Calculated properties

Formula, Space group, Functional, Remark, Result
F6 K1 Mg1 Rh1, P312, G0W0 with the Bethe-Salpeter equation (from r2SCAN), -, calculated G0W0+BSE optical gap 1.64 eV; lowest G₀W₀-BSE excitation energy at Q = 0 1.66 eV; calculated excitonic binding energy entering the optical bandgap 5.01 eV
NaLiSi2C4, P3m1, G0W0 with the Wannier-Mott model (from r2SCAN), with the binding by the Wannier-Mott model, calculated G0W0+BSE optical gap 2.69 eV
Br6 In1 Sc1, R3, G0W0 with the Bethe-Salpeter equation (from r2SCAN), -, calculated G0W0+BSE optical gap 4.06 eV; lowest G₀W₀-BSE excitation energy at Q = 0 4.06 eV; calculated excitonic binding energy entering the optical bandgap 0.81 eV
B1 Br2 H4 Tl3, P3m1, G0W0 with the Wannier-Mott model (from r2SCAN), with the binding by the Wannier-Mott model, calculated G0W0+BSE optical gap 4.08 eV